crystal, symmetry, case, theory, remark, result
CH3CH2OH* dissociating to CH3CH2O* + H* on Ir(111) at 2.5 Me-amd/nm², -, "1.61 nm² cell, Me-amd: N,N'-dimethylacetamidinate", rev-vdW-DF2, this method missed its lab check on clean surfaces' barriers, "intrinsic activation energy of the surface step, from the adsorbed reactant 0.66 eV; reverse activation barrier from the separately adsorbed products 0.51 eV"
interstitial H near the interface of Al2O3 on In-terminated InP(001), -, "6.1 Å into the InP from interface 2, the lower cation-terminated (001) face of InP against Al2O3, bonded to 1 P at charge +1, bonded to 1 In at charge -1", TASK, one site in one model; shallow levels aren't counted; its depth differs with its charge, preferred charge state in the p-type limit (Fermi level at the InP VBM) 1 e; stable charge state for the Fermi level at the InP conduction band minimum -1 e
reaction Ru(Me-amd)2(CO)2* → Ru(CH3NC(CH3)NCH2)(Me-amd)(CO)2* + H* on Ru(0001) precovered with 5.0 H per nm², -, "1.59 nm² cell, Me-amd: N,N'-dimethylacetamidinate", rev-vdW-DF2, this method missed its lab check on clean surfaces' barriers; the search may have missed a lower arrangement of the layer; the clean surface was searched harder than the layer, "ETS(covered) − ETS(clean), both relative to the gas phase 0.21 eV"
H interstitial in amorphous In-Ga-Sn-Zn-O with atomic ratio In:Ga:Sn:Zn = 2:1:1:2, -, 145-atom sample no. 4, HSE06 + transition-state theory with r2SCAN prefactors, "a learned potential made the glass; the activation energy is too high, to judge by measurements on In-Ga-Zn oxides", "Ea of defect diffusion in charge state +1, 100–400 °C 1.25 eV; log10 of the diffusion pre-exponential factor D0 in cm²/s, charge state +1, 100 to 400 °C -1.5"
additional B atom in a-Ti35Si22N43, -, "mean over cells, without zero-point energy", DFT (r2SCAN), "not checked against measurements; a most stable site has a host atom moved to another place, and a lower one may have been missed; a learned potential made the glass", "solution energy at the most stable site per atom, relative to α-rhombohedral B -0.29 eV"
β-Si3N4(0001) with NH2 and NH coverages of 6.0 and 6.0 nm⁻², -, "band of the Si-N stretch of NH bonded to Hf and Si (one mode per cell) at the reacting site after the step N-Hf(NH2)(NMe2)2* + NH3 → N-Hf(NH2)2(NMe2)* + HNMe2 (earlier: Hf(NMe2)4 binds at N-H and loses NMe2 as HNMe2, then NH3 replaces the grafted group's NMe2 with NH2, releasing HNMe2), 1.5 nm² cell", DFT (PBEsol), another conformer than in r2SCAN+rVV10; the product may have lower forms, mean length of the bonds involved in the stretch 1.710 angstrom
vapor-phase protonolysis (η⁵-C5H5)Ta(CO)4 + HBr → TaBr(CO)4 + CpH, -, -, PW6B95-D3(BJ)//ωB97X-D3(BJ), the same calculation in ωB97M-V missed its lab check on activation energies, singlet TS enthalpy relative to isolated reactants (T = 298 K) 132.9 kJ mol⁻¹
alpha-GaN, -, "Ga-site Na, charge -2, C3v symmetry, local vibrational mode: the 3rd highest of 7, mostly of atoms other than the defect's Na, 2-fold degenerate", HSE06 at r2SCAN's lattice, may lie within the host's longitudinal optical band, harmonic vibrational frequency 770 1/cm
bixbyite In2O3, -, "O vacancy neighboring In-site Sn, on the In site with 6 O neighbours at a mean 2.19 Å, net spin 1 μB at charge +2 and 0 μB at charge +1", DFT (r2SCAN), one charge is never the lowest (negative U); the pair isn't bound at some charges, "generalized coordinate change ΔQ, charge states +2/+1 3.18 amu^½ Å; maximum ionic displacement between the +2 and +1 charge states 0.22 angstrom"
amorphous oxide of In and Zn in the atomic ratio 1:2, -, "Zn atom (neighbours O at 1.89, 1.92, 1.99 and 2.03 Å; nearest metal Zn at 2.68 Å; 2.38 Å from the defect) at interstitial H (charge +1; as a hydroxyl; nearest metals Zn at 2.4 Å, Zn at 2.4 Å, Zn at 2.5 Å, Zn at 2.6 Å and In at 2.6 Å)", LAK ΔSCF on r2SCAN geometries, "not checked against measurements; a learned potential made the glass; without the cell's charged background, about 0.2 eV higher per unit of positive charge", zinc 2p core-level binding energy minus its mean value in the film without defects 0.43 eV
"SiH3CH3* → SiH2CH3* + H* on W-precovered, Si-terminated tetragonal WSi2(112) (18.5 W/nm²)", -, 1.24 nm² cell, optB88-vdW//rev-vdW-DF2, not checked against measurements; an adsorbed state may be short-lived; it may split as it lands; the layer is metastable, ΔE of reaction with adsorbates at infinite separation -1.08 eV
"magnesium and tantalum co-doped ZrO2, antipolar orthorhombic phase (Pbca), at 3.12% and 6.25% of cation sites, respectively", -, "stress-free, one quasi-random Zr29Ta2MgO64 cell", r2SCAN+rVV10, -, ECN(Ta) 6.7; average length of bonds to Ta 2.050 angstrom; ECN(Zr) 6.8; average length of bonds to Zr 2.147 angstrom; ECN(Mg) 6.6; average length of bonds to Mg 2.182 angstrom
bare Pt(111) slab, -, "surface Pt atom (bonded to 9 Pt, and to W of the adsorbate; level with the adsorbate-free surface's top heavy atom) beside the adsorbed product of the step W(CO)6 → W(CO)5* + CO*, coverage 0.94 per nm²", PBEsol ΔSCF on r2SCAN+rVV10 geometries, "its lab check passed, but had no case like this; the program warned about the relaxation's electronic state; the product may have lower forms", Pt 4f7/2 core-level binding energy relative to EF (calibrated against one experimental peak) 71.25 eV; Pt 4f7/2 CLS relative to the substrate component 0.18 eV
wurtzite ZnO, P63mc, "Se on O's site, net spin 1 μB at charge +1 and 0 μB at charge 0", DD-r2SCAN, such values missed their lab check, "E(q = +1, Req of q = 0) − E(q = +1, Req of q = +1) 0.55 eV; electron–phonon coupling strength (Huang–Rhys factor) in charge state +1, from the geometry of charge state 0 18; ħΩ (charge +1, +1/0 configuration coordinate) 23 meV; E(q = 0, Req of q = +1) − E(q = 0, Req of q = 0) 0.68 eV; electron–phonon coupling strength (Huang–Rhys factor) in charge state 0, from the geometry of charge state +1 20; ħΩ (charge 0, +1/0 configuration coordinate) 27 meV"
"InGaZnO4 (amorphous, low density, 4.75 g/cm³)", -, "Zn atom (bonded to 4 O; 3.49 Å from the defect) at an O vacancy holding one H (charge -1; as H on metal; the missing O was bonded to 3 In; nearest metals In at 1.7 Å, In at 1.7 Å, In at 2.2 Å, Zn at 3.1 Å and Zn at 3.3 Å)", HSE06 on r2SCAN geometries, "such values missed their lab check; a learned potential made the glass; it may ionize in a larger cell; metals trap two of the electrons, and in HSE06 such forms are almost never as stable as charge +1", ⁶⁷Zn quadrupolar coupling constant C_Q -43.0 MHz
O vacancy near the interface of orthorhombic Hf0.5Zr0.5O2(100) on amorphous Al2O3, -, "5.9 Å into the orthorhombic Hf0.5Zr0.5O2 from interface 1, at a site bonded to 1 Hf + 2 Zr", hybrid DFT (HSE06), one site in one model, "net spin magnetic moment in charge state 0 0.00 μB; shortest distance between neighboring atoms across the vacancy, Hf-Zr, charge state 0 3.43 angstrom"
(101) surface of α-cristobalite SiO2 with 4.9 Q³ silanols/nm², -, "band of the rock of CH3 bonded to Si (mixed with the antisymmetric Si-C stretch of CH3 bonded to Si; the 2nd highest in wavenumber of 3 such; 2 modes per cell) at the reacting site after the step Hf-O-H* + SiMe3(NMe2) → Hf-O-SiMe3* + HNMe2 (earlier: HfCl4 binds at O-H and loses Cl as HCl, then H2O replaces the grafted group's Cl with OH, releasing HCl (three times)), 1.6 nm² cell", DFT (PBEsol), "not checked against measurements; another conformer than in r2SCAN+rVV10; a dipole slope is far from the other methods'; the product may have lower forms; rough, from few k-points", "integrated IR absorption intensity per cell, summed over both in-plane polarisations 31 km/mol"
an O vacancy with added 2 F near the interface of Si4O5N2 on Si(001), -, 4.7 Å into the amorphous Si4O5N2 from interface 1, DFT (r2SCAN), one site in one model; the defect moves or rebonds away from this site; its rebonding leaves an atom further out short of a bond; its depth differs with its charge; not checked against measurements, binding energy (positive if bound) relative to 2 separate atoms of interstitial F 4.7 Å into the amorphous Si4O5N2 (Fermi level at the VBM of Si) 5.75 eV
Ga2O3 in the amorphous state, -, "O atom (bonded to 3 Ga; 2.87 Å from the defect) at interstitial H (charge -1; as a hydroxyl; nearest metals Ga at 2.4 Å, Ga at 2.5 Å, Ga at 2.7 Å, Ga at 2.7 Å and Ga at 2.8 Å)", DFT (r2SCAN), such values missed their lab check; a learned potential made the glass; metals trap two of the electrons, ¹⁷O quadrupolar coupling constant C_Q 3.95 MHz; η (EFG) 0.34
C_O+F near the a-SiO2/a-InGaZnO4 interface (model 2), -, 1.9 Å into the amorphous InGaZnO4 from interface 1, hybrid DFT (HSE06), one site in one model; one charge is only metastable; includes a wider rearrangement of the stack; an unsure charge correction; its depth differs with its charge; this method missed its lab check, "ε(+5/+3) − E_VBM, a-InGaZnO4 3.81 eV"
decomposition of surface-bound CH3OH to surface-bound CH3O and H on Mo(321) with 3.6 coadsorbed N(CH3)2 per nm², -, 1.11 nm² cell, harmonic transition-state theory on r2SCAN+rVV10//rev-vdW-DF2, the same calculation in rev-vdW-DF2 missed its lab check on clean surfaces' barriers, "log10 of the forward rate constant in s⁻¹ at 200 °C 12.2; log10 of the forward rate constant in s⁻¹ at 300 °C 12.3; log10 of the forward rate constant in s⁻¹ at 400 °C 12.4; log10 of the reverse rate constant in s⁻¹ at 300 °C, per site at unit coverages -6.0"
zincblende GaAs, No. 216, "Ga-site Ir, charge +1, 1 unpaired electron, no free-carrier scattering", PBEsol (partly with r2SCAN force constants) + T-matrix and Boltzmann transport, "the same calculation in r2SCAN missed its lab check on dopants that give free carriers; the defect's scattering is probably a little low; leaves out scattering by the defect's spin or reorientation; rough, as its electronic state depends on the k-points", phonon thermal conductivity at room temperature and a defect density of 1 × 10¹⁷ cm⁻³ 35.7 W/m-K; phonon thermal conductivity at room temperature and a defect density of 1 × 10¹⁸ cm⁻³ 34.2 W/m-K; lattice thermal conductivity (LTC) with 1 × 10^19 defects/cm^3 at room temperature 27.4 W/m-K; 300 K lattice thermal conductivity at a defect density of 1E20 cm-3 14.7 W/m-K; phonon heat conductivity for 1 × 10²¹ defects per cubic centimeter at room temperature 5.01 W/m-K
gaseous Cr(CO)4(CNMe), -, name: tetracarbonyl(methyl isocyanide)chromium, binary-encounter-Bethe (BEB) theory on G0W0 levels//ωB97X-D3(BJ), not checked against measurements, peak total electron-impact ionisation cross-section 24.0 Å²; electron impact energy at maximum σ_ion 88 eV
Cu_Si + H near the SiO2/Si(001) interface, -, 3.6 Å into the Si from interface 1, hybrid DFT (HSE06), one site in one model; shallow levels aren't counted, thermodynamically stable charge state with the Fermi level at the Si valence band maximum 0.00 e; stable charge state at the Si CBM -1 e